Simulation summary

- GaAlSb2 (R3m, rhombohedral), (11-20) slab, film thickness 13.2 Å: PBE CBM depth below vacuum 3.98 eV